Compound, Symmetry, System, Method, Remark, Result
Mo3WO12, P4, -, DFT-r2SCAN, -, volume 13.6 Å³ per atom
Sr2CN2F2, #164, -, DFT-PBEsol, -, volume 16.6 Å³ per atom
La2InGe, #38, -, mBEEF, doubtful: it includes the strain energy of another functional's geometry, formation energy -0.73 eV per atom
HfNbCr4, #216, "+3% biaxial strain in the (110) plane, other dimensions held", DFT-PBEsol, without LO-TO splitting, highest zone-center phonon 350 cm⁻¹
K2HfTeO6, Fm-3m, -, r2SCAN+D3(BJ), -, formation energy -2.35 eV per atom
ordered PtS1.75Te0.25, #160, on the lattice of Mo4S7Te, DFT-PBEsol, -, mean distance to the nearest neighbour 2.364 Å; mean distance from the Pt site to its first shell of neighbours 2.349 Å
TbMn2Si2, #139, -, PBEsol+DMFT, not the ground state, largest lasting moment of a d shell in the paramagnet 1.805 μB; largest instantaneous moment of a d shell 2.532 μB
Al3As2Sb, #156, -, rMGGAC, -, hole mass (harmonic mean over directions) 0.351 m_e